With r2SCAN, we obtain for tetragonal dimolybdenum nitride (space group I4$_{1}$/amd) a bulk density of states at the Fermi level of 0.662 states/(eV atom).